{"formula": "O vacancy with added NH near the interface of SiO2 on the polar faces of 4H-SiC", "case": "0.9 Å into the amorphous SiO2 from interface 1, the Si face, (0001), of 4H-SiC against SiO2", "xc": "HISS", "remark": "one site in one model; not checked against measurements", "binding energy (positive if bound) relative to a free NH radical (charge 0 before and after) [eV]": 6.29, "binding energy (positive if bound) relative to a free NH radical (Fermi level at the VBM of 4H-SiC) [eV]": 4.94, "binding energy (positive if bound) relative to a free NH radical (Fermi level at mid-gap of 4H-SiC) [eV]": 6.29, "binding energy (positive if bound) relative to a free NH radical (Fermi level at the CBM of 4H-SiC) [eV]": 6.29}
{"formula": "NH-decorated O vacancy near the interface of monoclinic HfO₂(001) on an amorphous SiO₂ layer", "case": "6.2 Å into the amorphous SiO2 from interface 1", "xc": "HISS", "remark": "one site in one model; includes a wider rearrangement of the stack; not checked against measurements", "binding energy (positive if bound) relative to a free NH radical (Fermi level at the VBM of monoclinic HfO2) [eV]": -1.55, "binding energy (positive if bound) relative to a free NH radical (Fermi level at mid-gap of monoclinic HfO2) [eV]": 3.71}